Calculated properties

Crystal, Symmetry, Theory, Electron effective mass m* [m_e]
monoclinic K2PbBi2O6, C2/m, r2SCAN meta-GGA, 0.62